Computed values

compound; space group; system; functional; remark; result
rocksalt InN; -; holes; r²SCAN + SOC; The undoped crystal's own electrons and holes change the coefficient by 10 μV/K or more up to 10¹⁹ per cm³ at 600 K and up to 10²⁰ at 900 K, and the second set's often at heavier doping and lower temperature too. Those values, of which some even have their sign reversed, hang on the gap, and on giving electrons and holes the same relaxation time. r2SCAN usually makes a gap too narrow. HSE06 gives these bands a gap of 0.96 eV; "thermopower at 600 K for a doping level of 1e+18 cm⁻³ 29 μV K⁻¹; thermopower at 600 K for a doping level of 1e+19 cm⁻³ 566 μV K⁻¹; thermopower at 600 K for a doping level of 1e+20 cm⁻³ 434 μV K⁻¹; thermopower at 600 K for a doping level of 1e+21 cm⁻³ 236 μV K⁻¹"
ilmenite-type ZnTiO3; -; electrons; r²SCAN + SOC; -; "thermopower at 600 K for a doping level of 1e+18 cm⁻³ -852 μV K⁻¹; thermopower at 600 K for a doping level of 1e+19 cm⁻³ -653 μV K⁻¹; thermopower at 600 K for a doping level of 1e+20 cm⁻³ -455 μV K⁻¹; thermopower at 600 K for a doping level of 1e+21 cm⁻³ -255 μV K⁻¹"
sulvanite-type Cu3TaTe4; -; holes; r²SCAN + SOC; The undoped crystal's own electrons and holes change the coefficient by 10 μV/K or more up to 10¹⁸ per cm³ at 900 K, and the second set's often at heavier doping and lower temperature too. Those values hang on the gap, and on giving electrons and holes the same relaxation time. r2SCAN usually makes a gap too narrow. HSE06 gives these bands a gap of 1.58 eV; "thermopower at 600 K for a doping level of 1e+18 cm⁻³ 563 μV K⁻¹; thermopower at 600 K for a doping level of 1e+19 cm⁻³ 366 μV K⁻¹; thermopower at 600 K for a doping level of 1e+20 cm⁻³ 188 μV K⁻¹; thermopower at 600 K for a doping level of 1e+21 cm⁻³ 91 μV K⁻¹"
cubic Mg2Si; #225; holes; r²SCAN + SOC; The undoped crystal's own electrons and holes change the coefficient by 10 μV/K or more up to 10¹⁹ per cm³ at 600 K and up to 10¹⁹ at 900 K, and the second set's often at heavier doping and lower temperature too. Those values, of which some even have their sign reversed, hang on the gap, and on giving electrons and holes the same relaxation time. r2SCAN usually makes a gap too narrow. HSE06 gives these bands a gap of 0.55 eV; "thermopower at 600 K for a doping level of 1e+18 cm⁻³ 177 μV K⁻¹; thermopower at 600 K for a doping level of 1e+19 cm⁻³ 431 μV K⁻¹; thermopower at 600 K for a doping level of 1e+20 cm⁻³ 256 μV K⁻¹; thermopower at 600 K for a doping level of 1e+21 cm⁻³ 91 μV K⁻¹"
cubic TlAlO2; #227; electrons; r²SCAN + SOC; -; "thermopower at 600 K for a doping level of 1e+18 cm⁻³ -491 μV K⁻¹; thermopower at 600 K for a doping level of 1e+19 cm⁻³ -297 μV K⁻¹; thermopower at 600 K for a doping level of 1e+20 cm⁻³ -136 μV K⁻¹; thermopower at 600 K for a doping level of 1e+21 cm⁻³ -124 μV K⁻¹"
monoclinic Na2CO3; #12; electrons; HSE06 + SOC; -; "thermopower at 600 K for a doping level of 1e+18 cm⁻³ -521 μV K⁻¹; thermopower at 600 K for a doping level of 1e+19 cm⁻³ -325 μV K⁻¹; thermopower at 600 K for a doping level of 1e+20 cm⁻³ -144 μV K⁻¹"
weberite-type Na2Te2O7; -; holes; r²SCAN + SOC; The holes are so heavy that they may hop rather than move in bands, which the calculation assumes; "thermopower at 600 K for a doping level of 1e+18 cm⁻³ 793 μV K⁻¹; thermopower at 600 K for a doping level of 1e+19 cm⁻³ 594 μV K⁻¹; thermopower at 600 K for a doping level of 1e+20 cm⁻³ 396 μV K⁻¹; thermopower at 600 K for a doping level of 1e+21 cm⁻³ 194 μV K⁻¹"
hexagonal PrAgPb; #186; electrons; r²SCAN + SOC; The undoped crystal's own electrons and holes change the coefficient by 10 μV/K or more up to 10²¹ per cm³ at 300 K, up to 10²¹ at 600 K and up to 10²¹ at 900 K, and the second set's often at heavier doping and lower temperature too. Those values hang on the overlap, and on giving electrons and holes the same relaxation time. r2SCAN can close a real gap. In the DFT code and without spin-orbit coupling, HSE06 gives these bands no gap; "thermopower at 600 K for a doping level of 1e+18 cm⁻³ -33 μV K⁻¹; thermopower at 600 K for a doping level of 1e+19 cm⁻³ -33 μV K⁻¹; thermopower at 600 K for a doping level of 1e+20 cm⁻³ -37 μV K⁻¹; thermopower at 600 K for a doping level of 1e+21 cm⁻³ -46 μV K⁻¹"
BeP2; P41212; holes; HSE06 + SOC; -; "thermopower at 600 K for a doping level of 1e+18 cm⁻³ 633 μV K⁻¹; thermopower at 600 K for a doping level of 1e+19 cm⁻³ 435 μV K⁻¹; thermopower at 600 K for a doping level of 1e+20 cm⁻³ 245 μV K⁻¹; thermopower at 600 K for a doping level of 1e+21 cm⁻³ 101 μV K⁻¹"
monoclinic Nb2O5; #11; electrons; r²SCAN + SOC; -; "thermopower at 600 K for a doping level of 1e+18 cm⁻³ -691 μV K⁻¹; thermopower at 600 K for a doping level of 1e+19 cm⁻³ -493 μV K⁻¹; thermopower at 600 K for a doping level of 1e+20 cm⁻³ -296 μV K⁻¹; thermopower at 600 K for a doping level of 1e+21 cm⁻³ -110 μV K⁻¹"
H-type La2Si2O7; -; electrons; r²SCAN + SOC; The electrons are so heavy that they may hop rather than move in bands, which the calculation assumes; "thermopower at 600 K for a doping level of 1e+18 cm⁻³ -900 μV K⁻¹; thermopower at 600 K for a doping level of 1e+19 cm⁻³ -702 μV K⁻¹; thermopower at 600 K for a doping level of 1e+20 cm⁻³ -504 μV K⁻¹; thermopower at 600 K for a doping level of 1e+21 cm⁻³ -304 μV K⁻¹"
InAlN2; I-42d; holes; HSE06 + SOC; -; "thermopower at 600 K for a doping level of 1e+18 cm⁻³ 758 μV K⁻¹; thermopower at 600 K for a doping level of 1e+19 cm⁻³ 561 μV K⁻¹; thermopower at 600 K for a doping level of 1e+20 cm⁻³ 368 μV K⁻¹; thermopower at 600 K for a doping level of 1e+21 cm⁻³ 197 μV K⁻¹"
orthorhombic SrYAgSe3; #63; holes; r²SCAN + SOC; -; "thermopower at 600 K for a doping level of 1e+18 cm⁻³ 583 μV K⁻¹; thermopower at 600 K for a doping level of 1e+19 cm⁻³ 388 μV K⁻¹; thermopower at 600 K for a doping level of 1e+20 cm⁻³ 210 μV K⁻¹; thermopower at 600 K for a doping level of 1e+21 cm⁻³ 78 μV K⁻¹"
zincospiroffite (Zn2Te3O8); -; electrons; r²SCAN + SOC; -; "thermopower at 600 K for a doping level of 1e+18 cm⁻³ -736 μV K⁻¹; thermopower at 600 K for a doping level of 1e+19 cm⁻³ -537 μV K⁻¹; thermopower at 600 K for a doping level of 1e+20 cm⁻³ -338 μV K⁻¹; thermopower at 600 K for a doping level of 1e+21 cm⁻³ -138 μV K⁻¹"
Cu2CdSnTe3S; Cm; electrons; r²SCAN + SOC; The undoped crystal's own electrons and holes change the coefficient by 10 μV/K or more up to 10¹⁸ per cm³ at 300 K, up to 10¹⁹ at 600 K and up to 10¹⁹ at 900 K, and the second set's often at heavier doping and lower temperature too. Those values hang on the gap, and on giving electrons and holes the same relaxation time. r2SCAN usually makes a gap too narrow. HSE06 gives these bands a gap of 0.62 eV; "thermopower at 600 K for a doping level of 1e+18 cm⁻³ -98 μV K⁻¹; thermopower at 600 K for a doping level of 1e+19 cm⁻³ -168 μV K⁻¹; thermopower at 600 K for a doping level of 1e+20 cm⁻³ -100 μV K⁻¹"
tetragonal ThNI; #129; electrons; HSE06 + SOC; -; "thermopower at 600 K for a doping level of 1e+18 cm⁻³ -568 μV K⁻¹; thermopower at 600 K for a doping level of 1e+19 cm⁻³ -371 μV K⁻¹; thermopower at 600 K for a doping level of 1e+20 cm⁻³ -186 μV K⁻¹; thermopower at 600 K for a doping level of 1e+21 cm⁻³ -99 μV K⁻¹"